Simulation summary

Crystal  Symmetry  Functional  Result
Ti₄Ni₂Pd₃  C2/m, No. 12  DFT (r2SCAN)  mean Bader basin volume V_Bader of Ti 10.4 Å3; mean Bader basin volume V_Bader of Ni 15.4 Å3; mean Bader basin volume V_Bader of Pd 19.2 Å3
Mg₅Rh₂  Ibam, No. 72  DFT (r2SCAN)  mean Bader basin volume V_Bader of Mg 6.8 Å3; mean Bader basin volume V_Bader of Rh 44.9 Å3
W₃Ru  Pm-3n, No. 223  DFT (r2SCAN)  mean Bader basin volume V_Bader of W 15.1 Å3; mean Bader basin volume V_Bader of Ru 16.5 Å3
KPbYCl₆  P-31c, No. 163  r2SCAN+rVV10  mean Bader basin volume V_Bader of K 21.8 Å3; mean Bader basin volume V_Bader of Pb 24.5 Å3; mean Bader basin volume V_Bader of Y 13.9 Å3; mean Bader basin volume V_Bader of Cl 36.2 Å3
Ba₂CuMoO₆  I4/mmm, No. 139  r2SCAN+U  mean Bader basin volume V_Bader of Ba 21.2 Å3; mean Bader basin volume V_Bader of Cu 9.2 Å3; mean Bader basin volume V_Bader of Mo 8.2 Å3; mean Bader basin volume V_Bader of O 12.3 Å3
C₁₀H₁₆Cl₃N₅Os  C2/c, No. 15  r2SCAN+rVV10  mean Bader basin volume V_Bader of Os 12.5 Å3; mean Bader basin volume V_Bader of C 9.9 Å3; mean Bader basin volume V_Bader of N 12.4 Å3; mean Bader basin volume V_Bader of H 6.0 Å3; mean Bader basin volume V_Bader of Cl 29.4 Å3
Ca₂Pt₄CuSb₃  P-4m2, No. 115  DFT (r2SCAN)  mean Bader basin volume V_Bader of Ca 14.5 Å3; mean Bader basin volume V_Bader of Pt 25.5 Å3; mean Bader basin volume V_Bader of Cu 14.8 Å3; mean Bader basin volume V_Bader of Sb 22.2 Å3
K5VI8  Cmmm  r2SCAN+U+rVV10  mean Bader basin volume V_Bader of K 22.9 Å3; mean Bader basin volume V_Bader of V 12.0 Å3; mean Bader basin volume V_Bader of I 55.7 Å3
alpha-Sr₂P₂O₇  -  DFT (r2SCAN)  mean Bader basin volume V_Bader of Sr 16.8 Å3; mean Bader basin volume V_Bader of P 2.8 Å3; mean Bader basin volume V_Bader of O 16.5 Å3
Ca₃Pd₆Ga₂  Im-3m, No. 229  DFT (r2SCAN)  mean Bader basin volume V_Bader of Ca 15.1 Å3; mean Bader basin volume V_Bader of Pd 21.4 Å3; mean Bader basin volume V_Bader of Ga 18.5 Å3
WMo₅  Cmmm, No. 65  DFT (r2SCAN)  mean Bader basin volume V_Bader of W 16.8 Å3; mean Bader basin volume V_Bader of Mo 15.5 Å3
Sr3ScIn12  P4/mmm  DFT (r2SCAN)  mean Bader basin volume V_Bader of Sr 19.1 Å3; mean Bader basin volume V_Bader of Sc 14.0 Å3; mean Bader basin volume V_Bader of In 29.6 Å3
TaFe  R-3m, No. 166  DFT (r2SCAN)  mean Bader basin volume V_Bader of Ta 16.0 Å3; mean Bader basin volume V_Bader of Fe 13.1 Å3
Aurivillius-phase SrBi₂Ta₂O₉  Cmc2₁, No. 36  DFT (r2SCAN)  mean Bader basin volume V_Bader of Sr 15.1 Å3; mean Bader basin volume V_Bader of Bi 19.6 Å3; mean Bader basin volume V_Bader of Ta 9.0 Å3; mean Bader basin volume V_Bader of O 13.5 Å3
CuV₂Se₄  Pm, No. 6  DFT (r2SCAN)  mean Bader basin volume V_Bader of Cu 14.6 Å3; mean Bader basin volume V_Bader of V 10.3 Å3; mean Bader basin volume V_Bader of Se 26.5 Å3
HfZrRh  P4/mmm, No. 123  DFT (r2SCAN)  mean Bader basin volume V_Bader of Hf 17.2 Å3; mean Bader basin volume V_Bader of Zr 16.1 Å3; mean Bader basin volume V_Bader of Rh 22.5 Å3
C₁₀H₁₀Cl₁₀Cu₃N₂  P-1, No. 2  r2SCAN+rVV10  mean Bader basin volume V_Bader of N 12.6 Å3; mean Bader basin volume V_Bader of H 4.9 Å3; mean Bader basin volume V_Bader of Cu 11.4 Å3; mean Bader basin volume V_Bader of C 9.8 Å3; mean Bader basin volume V_Bader of Cl 28.9 Å3
Fe3Pt2  I4/mmm  DFT (r2SCAN)  mean Bader basin volume V_Bader of Fe 10.9 Å3; mean Bader basin volume V_Bader of Pt 17.8 Å3
Ca₃GeO₄Cl₂  Pnma, No. 62  DFT (r2SCAN)  mean Bader basin volume V_Bader of Ca 12.7 Å3; mean Bader basin volume V_Bader of Ge 8.3 Å3; mean Bader basin volume V_Bader of O 16.4 Å3; mean Bader basin volume V_Bader of Cl 30.0 Å3
Tl₂Ti₂O₅  C2/m, No. 12  DFT (r2SCAN)  mean Bader basin volume V_Bader of Tl 27.5 Å3; mean Bader basin volume V_Bader of Ti 7.7 Å3; mean Bader basin volume V_Bader of O 15.1 Å3
Sc6Ni5Ga  Cmmm  DFT (r2SCAN)  mean Bader basin volume V_Bader of Sc 11.0 Å3; mean Bader basin volume V_Bader of Ni 21.0 Å3; mean Bader basin volume V_Bader of Ga 22.6 Å3
PdO₂  P6₃mc, No. 186  r2SCAN+rVV10  mean Bader basin volume V_Bader of Pd 11.3 Å3; mean Bader basin volume V_Bader of O 11.2 Å3
Fe₅Si₃O₁₂  Cc, No. 9  r2SCAN+U  mean Bader basin volume V_Bader of Fe 8.8 Å3; mean Bader basin volume V_Bader of Si 2.8 Å3; mean Bader basin volume V_Bader of O 12.5 Å3
NiRh₃In₄  I4/mmm, No. 139  DFT (r2SCAN)  mean Bader basin volume V_Bader of Ni 13.9 Å3; mean Bader basin volume V_Bader of Rh 18.1 Å3; mean Bader basin volume V_Bader of In 15.3 Å3
Fe₅W(PO₄)₆  P1, No. 1  r2SCAN+U  mean Bader basin volume V_Bader of Fe 8.9 Å3; mean Bader basin volume V_Bader of W 9.7 Å3; mean Bader basin volume V_Bader of P 2.8 Å3; mean Bader basin volume V_Bader of O 15.3 Å3
Pr2O2(CN2)  P-3m1  DFT (r2SCAN)  mean Bader basin volume V_Bader of Pr 18.1 Å3; mean Bader basin volume V_Bader of C 8.3 Å3; mean Bader basin volume V_Bader of O 15.0 Å3; mean Bader basin volume V_Bader of N 19.4 Å3
BaCa4Mg5  P4/mmm  DFT (r2SCAN)  mean Bader basin volume V_Bader of Ba 35.2 Å3; mean Bader basin volume V_Bader of Ca 18.6 Å3; mean Bader basin volume V_Bader of Mg 44.6 Å3
HfGeTe  P4/nmm, No. 129  r2SCAN+rVV10  mean Bader basin volume V_Bader of Hf 14.7 Å3; mean Bader basin volume V_Bader of Ge 19.4 Å3; mean Bader basin volume V_Bader of Te 34.5 Å3
Ti₃Ta₂Al₃  Immm, No. 71  DFT (r2SCAN)  mean Bader basin volume V_Bader of Ti 12.6 Å3; mean Bader basin volume V_Bader of Ta 20.7 Å3; mean Bader basin volume V_Bader of Al 18.0 Å3
Hf2FeSb  P21/m  DFT (r2SCAN)  mean Bader basin volume V_Bader of Hf 15.8 Å3; mean Bader basin volume V_Bader of Fe 19.2 Å3; mean Bader basin volume V_Bader of Sb 28.0 Å3
Hf₅Co₂Pt  I4/mcm, No. 140  DFT (r2SCAN)  mean Bader basin volume V_Bader of Hf 15.5 Å3; mean Bader basin volume V_Bader of Co 18.8 Å3; mean Bader basin volume V_Bader of Pt 29.1 Å3
LaIrSn2  Immm  DFT (r2SCAN)  mean Bader basin volume V_Bader of La 22.9 Å3; mean Bader basin volume V_Bader of Ir 26.1 Å3; mean Bader basin volume V_Bader of Sn 24.5 Å3